First-principles data

WMoO6 in Pmm2, +1.5% uniaxial strain along [001], other dimensions held / SevenNet-l3i5 (machine-learned potential) / strain energy per atom 1.485 meV/atom / tension-positive uniaxial stress 2.027 GPa
Ta3VO10 in No. 38, +1.6% biaxial strain in the (001) plane / r2SCAN+rVV10 / strain energy per atom 4.638 meV/atom / average of the two in-plane principal stresses (tension taken as positive) 2.864 GPa
VSnSe4, sheet, +1.6% biaxial strain in its plane / SevenNet-0 (machine-learned potential) / strain energy per atom 2.896 meV/atom / mean in-plane stress (σxx + σyy)/2 (negative in compression) 0.698 N/m
ScVSi2 in No. 31, +1% biaxial strain in the (001) plane / PET-MAD-S 1.6 (machine-learned potential) / strain energy per atom 2.636 meV/atom / average of the two in-plane principal stresses (tension taken as positive) 2.707 GPa
Hg3S2Te in No. 5, +2.4% biaxial strain in the (100) plane / PBE+D3(BJ) / strain energy per atom 3.894 meV/atom / average of the two in-plane principal stresses (tension taken as positive) 0.921 GPa
NbTaN2 in No. 187, -1.5% biaxial strain in the (0001) plane, other dimensions held / PET-OMAD-S (machine-learned potential) / strain energy per atom 11.17 meV/atom / average of the two in-plane principal stresses (tension taken as positive) -11.88 GPa
Ba2RuVO6 in No. 123, +2% uniaxial strain along [110] / MACE-MPA-0 (machine-learned potential) / strain energy per atom 2.941 meV/atom / tension-positive uniaxial stress 3.529 GPa
In2GaAl2P5 in No. 8, -1% biaxial strain in the (010) plane / GFN1-xTB (tight binding) / strain energy per atom 1.903 meV/atom / average of the two in-plane principal stresses (tension taken as positive) -1.319 GPa
Bi5SbSeTe8, sheet, -0.75% uniaxial strain along a shortest lattice vector / MACE-MPA-0 (machine-learned potential) / strain energy per atom 0.280 meV/atom / uniaxial membrane stress (negative in compression) -0.350 N/m
HfTi4N5 in No. 87, -2.4% uniaxial strain along [100] / PET-OMat-S (machine-learned potential) / strain energy per atom 8.040 meV/atom / tension-positive uniaxial stress -10.92 GPa
hexagonal La2O3 in P-3m1, +2% uniaxial strain along [0001] / PBE+D3(BJ) / strain energy per atom 1.906 meV/atom / tension-positive uniaxial stress 1.882 GPa
Sr2Hg4CdIn in No. 166, +1.6% uniaxial strain along [1-100], other dimensions held / PET-MAD-S 1.6 (machine-learned potential) / strain energy per atom 1.018 meV/atom / tension-positive uniaxial stress 0.727 GPa
NaSmS2 in No. 123, -2.4% biaxial strain in the (001) plane / PET-OMat-S (machine-learned potential) / strain energy per atom 11.38 meV/atom / average of the two in-plane principal stresses (tension taken as positive) -3.489 GPa
BaSr2Sn3O9 in No. 123, +2.4% uniaxial strain along [110] / DFT-r2SCAN / strain energy per atom 5.685 meV/atom / tension-positive uniaxial stress 5.776 GPa
HfSnO4 in No. 65, +3% shear strain between [010] and [001] / DFT-PBE / strain energy per atom 3.191 meV/atom / shear stress component 2.680 GPa
Ge4Si3 in R3m, -2.4% biaxial strain in the (0001) plane / GFN1-xTB (tight binding) / strain energy per atom 13.94 meV/atom / average of the two in-plane principal stresses (tension taken as positive) -4.127 GPa
In4AlAs5 in No. 160, +1.5% shear strain between [0001] and [1-100] / DFT-PBEsol / strain energy per atom 0.467 meV/atom / shear stress component 0.366 GPa
HfZrTi2O8 in No. 82, +1% biaxial strain in the (001) plane / DFT-PBE / strain energy per atom 2.755 meV/atom / average of the two in-plane principal stresses (tension taken as positive) 4.289 GPa
Hf2SnSiO8 in No. 119, +1% biaxial strain in the (001) plane / SevenNet-l3i5 (machine-learned potential) / strain energy per atom 2.518 meV/atom / average of the two in-plane principal stresses (tension taken as positive) 3.251 GPa
ZrTiO4 in No. 12, +2.4% uniaxial strain along [010] / DFT-PBEsol / strain energy per atom 4.699 meV/atom / tension-positive uniaxial stress 4.989 GPa
SnPbSi6 in No. 160, -1.5% biaxial strain in the (0001) plane, other dimensions held / optB88-vdW / strain energy per atom 5.876 meV/atom / average of the two in-plane principal stresses (tension taken as positive) -2.682 GPa
Ta2AsP in No. 44, +4.5% uniaxial strain along [010], other dimensions held / DFT-r2SCAN / strain energy per atom 32.34 meV/atom / tension-positive uniaxial stress 13.45 GPa
WMoS4, 2D slab, +1.5% biaxial strain in its plane / GFN1-xTB (tight binding) / strain energy per atom 5.089 meV/atom / mean in-plane stress (σxx + σyy)/2 (negative in compression) 1.740 N/m
In2AlAs2Sb in No. 44, -2% uniaxial strain along [001] / DFT (LDA) / strain energy per atom 1.715 meV/atom / tension-positive uniaxial stress -0.964 GPa